DFT results

LiBa4AuC2O10 (I-42m)
functional: r2SCAN+D3(BJ)
harmonic average of the effective mass of holes over crystal directions: 4.569 m0